First-principles data

Task: estimate the PBEsol on HSE06 geometries result for a defect pair of beryllium replacing gallium and magnesium replacing gallium (BeGa–MgGa) in wurtzite GaN (P6₃mc, no. 186) (charge -1, spin 1/2, about C1 symmetry, nucleus: Ga with 4 N at 1.94 to 1.96 Å, 3.44 Å from the atom with the most spin) (remark: the isotropic part lacks core polarization).
Answer: ⁶⁹Ga isotropic hyperfine coupling -20.3 MHz and dipolar hyperfine coupling T(⁶⁹Ga) (A∥ = A_iso + 2T) 0.48 MHz

Q: What does r²SCAN on HSE06 geometries give for Li on Ga's site in beta-Ga2O3 (C2/m) (charge +1, spin 3/2, on the Ga site with 4 O at a mean 1.84 Å, about Cs symmetry, nucleus: Ga with 4 O at 1.83 to 1.86 Å, 5.33 Å from the atom with the most spin) (remark: the ground state is unsure; the isotropic part lacks core polarization; in a test radical the isotropic part was over 25% off the all-electron value)?
A: The ⁶⁹Ga isotropic hyperfine coupling is -16.8 MHz and the dipolar hyperfine coupling T(⁶⁹Ga) (A∥ = A_iso + 2T) is 0.41 MHz.

Q: What does r²SCAN on HSE06 geometries give for titanium replacing gallium (TiGa) in cubic GaP (charge 0, spin 1/2, about D2 symmetry, nucleus: Ga with 4 P at 2.36 to 2.37 Å, 3.88 Å from the atom with the most spin, mean of 4 alike) (remark: the isotropic part lacks core polarization; in a test radical the isotropic part was over 25% off the all-electron value)?
A: The ⁶⁹Ga isotropic hyperfine coupling is 3.43 MHz and the dipolar hyperfine coupling T(⁶⁹Ga) (A∥ = A_iso + 2T) is -0.49 MHz.